First-principles data

Task: estimate the r2SCAN-D4/SMD//B3LYP-D4 result for the aqueous cleavage of the In-P bond of In(OH)2(H2O)-PH2 (a cluster model of InP) by acetic acid (3 further explicit waters, etchant at 1 mol/L, an alternative to the lowest path found, a path on which the metal first binds the new group) (remark: this method missed its lab check; the metal has fewer neighbors than in many solids, so may react far more easily than its film; the metal may hold too few waters; ωB97M-V's barriers on metals are below measured ones).
Answer: Gibbs energy barrier at 25 °C (largest rise from the reactants or any minimum reached first) 91.0 kJ/mol

Q: What does ωB97M-V/SMD//B3LYP-D4 give for aqueous Si–N bond cleavage by HF at a Si(OH)-NH corner site of the Si₄(NH)₆ cage model of silicon nitride (other corners H-terminated) (with 3 extra explicit water molecules and 1 M etchant, via an associative route) (remark: this method missed its lab check; ωB97M-V's Si-N barriers are far below those from measured etch rates)?
A: The Gibbs energy barrier at 25 °C (largest rise from the reactants or any minimum reached first) is 15.0 kJ/mol and the log10 of the Eyring rate per bond in s⁻¹ (25 °C, 1 mol/L of etchant) is 10.2.

Q: What does PBE0-D3(BJ)/SMD//B3LYP-D4 give for the reaction of the F⁻ anion with In(OH)F(H₂O)–OIn(OH)₂(H₂O) (model compound for In₂O₃) that cleaves the In–O linkage in water (3 additional explicit H₂O, etchant at 1 mol L⁻¹, path starting with binding of the new group at the metal center) (remark: this method missed its lab check; rough, as its top isn't a saddle; the metal has fewer neighbors than in many solids, so may react far more easily than its film; the metal may hold too few waters; ωB97M-V's barriers on metals are below measured ones; forms with a further bridge, which can be much lower, were left out)?
A: The Gibbs energy barrier at 25 °C (largest rise from the reactants or any minimum reached first) is 29.9 kJ/mol and the log10 of the Eyring rate per bond in s⁻¹ (25 °C, 1 mol/L of etchant) is 7.5.

Q: What does r2SCAN-D4/SMD//B3LYP-D4 give for HF-mediated Si–N bond scission in the SiCN model cluster Si(NH₂)₃-NHCH₃ in water (with 3 extra explicit water molecules and 1 M etchant, via an associative route) (remark: this method missed its lab check; ωB97M-V's Si-N barriers are far below those from measured etch rates)?
A: The Gibbs energy barrier at 25 °C (largest rise from the reactants or any minimum reached first) is 24.8 kJ/mol and the log10 of the Eyring rate per bond in s⁻¹ (25 °C, 1 mol/L of etchant) is 8.4.

Task: estimate the LC-ωPBE-D3(BJ)/SMD//B3LYP-D4 result for the aqueous cleavage of the Ge-Si bond of GeH-Si at a corner of a ten-atom cage cut from silicon and capped with H, as on a (111) face, with Si elsewhere (a cluster model of SiGe) by HF2⁻ (1 M etchant, +3 explicit H2O, direct reaction, no adduct formed) (remark: this method missed its lab check; ωB97M-V's barriers for Ge and SiGe are far above those from measured etch rates).
Answer: Gibbs energy barrier at 25 °C (largest rise from the reactants or any minimum reached first) 188.9 kJ/mol and log10 of the Eyring rate per bond in s⁻¹ (25 °C, 1 mol/L of etchant) -20.3

Q: What does PBE0-D3(BJ)/SMD//B3LYP-D4 give for the aqueous cleavage of the Si-O bond of Si(OSiH3)2F-OSiH3 (a cluster model of SiO2) by H3PO4 (3 further explicit waters, etchant at 1 mol/L, an alternative to the lowest path found, associative path) (remark: this method missed its lab check)?
A: The Gibbs energy barrier at 25 °C (largest rise from the reactants or any minimum reached first) is 58.9 kJ/mol.

Q: What does r2SCAN-D4/SMD//B3LYP-D4 give for the aqueous cleavage of the Si-O bond of Si(CH=CH2)(OH)2-OSiH3 (a cluster model of a low-k film or a silane's monolayer) by H3PO4 (explicit solvation by 3 further H2O, 1 mol dm⁻³ etchant, associative mechanism as an alternative to the lowest route found) (remark: this method missed its lab check)?
A: The Gibbs energy barrier at 25 °C (largest rise from the reactants or any minimum reached first) is 80.5 kJ/mol.

Task: estimate the LC-ωPBE-D3(BJ)/SMD//B3LYP-D4 result for the aqueous-phase reaction of H2O with Si(SiH₃)(OH)F-SiH₃ (Si cluster model) that breaks the Si-Si bond (associative pathway in pure water, 3 extra explicit H2O) (remark: this method missed its lab check).
Answer: Gibbs energy barrier at 25 °C (largest rise from the reactants or any minimum reached first) 94.9 kJ/mol and log10 of the Eyring rate per bond in s⁻¹ (25 °C, in pure water) -3.8

Task: estimate the ωB97M-V/C-PCM//B3LYP-D4 result for the aqueous-phase reaction of HF plus H₃O⁺ with the yttrium silicate model cluster Y(OH)₂(H₂O)–OSi(OH)₃ that breaks the Y–O bond (3 more waters included explicitly, 1 mol dm⁻³ etchant with its components already associated, metal first takes up the new ligand) (remark: this method missed its lab check; the metal has fewer neighbors than in many solids, so may react far more easily than its film; the metal may hold too few waters; ωB97M-V's barriers on metals are below measured ones; forms with a further bridge, which can be much lower, were left out).
Answer: Gibbs energy barrier at 25 °C (largest rise from the reactants or any minimum reached first) 72.7 kJ/mol and log10 of the Eyring rate per bond in s⁻¹ (25 °C, 1 mol/L of preassociated etchant) 0.1

Q: What does r2SCAN-D4/SMD//B3LYP-D4 give for the aqueous oxidation of the Si-H bond of SiH-H on an edge of a ten-atom cage cut from silicon and capped with H, as on a (100) face (a cluster model of silicon) by H2O2 (stepwise oxidative pathway, 1 M etchant, 3 added explicit waters) (remark: this method missed its lab check)?
A: The Gibbs energy barrier at 25 °C (largest rise from the reactants or any minimum reached first) is 94.2 kJ/mol and the log10 of the Eyring rate per bond in s⁻¹ (25 °C, 1 mol/L of etchant) is -3.7.

Task: estimate the LC-ωPBE-D3(BJ)/SMD//B3LYP-D4 result for aqueous-phase Ge-O bond scission by H₃PO₄ in the SiGe oxide model cluster Ge(OH)₂F-OSiH₃ (with 3 extra explicit water molecules and 1 M etchant, via an associative route) (remark: this method missed its lab check).
Answer: Gibbs energy barrier at 25 °C (largest rise from the reactants or any minimum reached first) 49.0 kJ/mol and log10 of the Eyring rate per bond in s⁻¹ (25 °C, 1 mol/L of etchant) 4.2

Q: What does PBE0-D3(BJ)/SMD//B3LYP-D4 give for the aqueous cleavage of the Y-O bond of Y(OH)2(H2O)-OY(OH)2(H2O) (a cluster model of Y2O3) by H3PO4 (3 further explicit waters, etchant at 1 mol/L, a path on which the metal first binds the new group) (remark: this method missed its lab check; the metal has fewer neighbors than in many solids, so may react far more easily than its film; the metal may hold too few waters; ωB97M-V's barriers on metals are below measured ones; forms with a further bridge, which can be much lower, were left out)?
A: The Gibbs energy barrier at 25 °C (largest rise from the reactants or any minimum reached first) is 42.8 kJ/mol and the log10 of the Eyring rate per bond in s⁻¹ (25 °C, 1 mol/L of etchant) is 5.3.

Q: What does PBE0-D3(BJ)/SMD//B3LYP-D4 give for HF-assisted hydrolysis of the Si–O bond in the SiO₂ cluster model Si(OH)₃-OSiH₃ in aqueous solution (with 3 extra explicit water molecules and 1 M etchant, via an associative route) (remark: this method missed its lab check)?
A: The Gibbs energy barrier at 25 °C (largest rise from the reactants or any minimum reached first) is 84.0 kJ/mol and the log10 of the Eyring rate per bond in s⁻¹ (25 °C, 1 mol/L of etchant) is -1.9.

Task: estimate the PBE0-D3(BJ)/SMD//B3LYP-D4 result for H₃O⁺-mediated Si–O bond hydrolysis in Si(CH₃)₂(OH)–OSiH₃ (low-k SiCOH cluster model) in aqueous solution (with 3 extra explicit water molecules and 1 M etchant, via an associative route) (remark: this method missed its lab check; probably too high, as the hydronium must stay beside the bond).
Answer: Gibbs energy barrier at 25 °C (largest rise from the reactants or any minimum reached first) 103.3 kJ/mol and log10 of the Eyring rate per bond in s⁻¹ (25 °C, 1 mol/L of etchant) -5.3

Task: estimate the ωB97M-V/C-PCM//B3LYP-D4 result for Ge–H bond cleavage in the germanium cluster model Ge(GeH₃)(OH)₂-H by HF₂⁻ in aqueous solution (with 3 extra explicit water molecules and 1 M etchant, via an associative route) (remark: this method missed its lab check; ωB97M-V's barriers for Ge and SiGe are far above those from measured etch rates).
Answer: Gibbs energy barrier at 25 °C (largest rise from the reactants or any minimum reached first) 110.8 kJ/mol and log10 of the Eyring rate per bond in s⁻¹ (25 °C, 1 mol/L of etchant) -6.6

Task: estimate the PBE0-D3(BJ)/SMD//B3LYP-D4 result for the aqueous cleavage of the Si-O bond of Si(OH)F2-OSi(OH)3 (a cluster model of SiO2) by acid hydrolysis with H3O⁺ (3 further explicit waters, etchant at 1 mol/L, an alternative to the lowest path found, associative path) (remark: this method missed its lab check; probably too high, as the hydronium must stay beside the bond).
Answer: Gibbs energy barrier at 25 °C (largest rise from the reactants or any minimum reached first) 81.7 kJ/mol